We ran r2SCAN+rVV10 shifted to the HSE06 gap on RbTlAgCl6 (space group C2) and found that its long-wavelength refractive index is 1.88, its electronic contribution to the dielectric constant is 3.53, its index of refraction at 589 nm is 2.07, its birefringence Δn at long wavelengths is 0.235, its birefringence at 589 nm is 0.316 and its E_onset (direct absorption, α = 1/μm) is 1.72 eV. We ran r2SCAN meta-GGA on Mo3Mn3Si2 (space group R32) and found that its volume is 13 Å³ per atom. When Pd2Au2Zn3 (space group C2/m) is calculated with r2SCAN meta-GGA, the N(E_F) is 0.23 per eV per atom. When C16H15N3O2S (space group P-1) is calculated with r2SCAN+rVV10, the ⟨V_Bader⟩(C) is 10.1 Å3, the ⟨V_Bader⟩(H) is 6.3 Å3, the ⟨V_Bader⟩(O) is 18.4 Å3, the ⟨V_Bader⟩(N) is 13.7 Å3 and the ⟨V_Bader⟩(S) is 5.4 Å3.